First-principles data

orthorhombic ordered Sn0.5Ge0.5O2 (Pmmm, No. 47) by HSE06@PBE -> calculated band gap E_g 2.59 eV
Hf3Nb5N8 (Amm2) by GGA-PBE -> calculated band gap E_g 0.00 eV
ordered Zr0.5Ti0.5O2, (100) film, ≈8 Å thick, O → S substitution at the outermost O sites by PBE+U -> calculated band gap E_g 3.11 eV
SrCaTe2 (P4/mmm), (110) surface, 12.9 Å film by HSE06@PBE -> calculated band gap E_g 2.68 eV
monoclinic HfZr2MoC4 (Cm, No. 8), (010) surface plane, slab thickness = 8.1 Å by GGA-PBE -> calculated band gap E_g 0.00 eV
Cu6In3AlGa2O12 (P-31m) by GGA-PBE -> calculated band gap E_g 0.45 eV
BeSiP2, (11-20) film, ~11 Å thick, indexed on the ordered crystal's axes by PBEsol+D3 (remark: doubtful: the gap is so narrow that the bands may be crossed or inverted) -> calculated band gap E_g 0.11 eV
monoclinic ordered Zr0.25Ti0.75N (C2/m, No. 12), (010) surface plane, slab thickness = 6.1 Å by LDA -> calculated band gap E_g 0.00 eV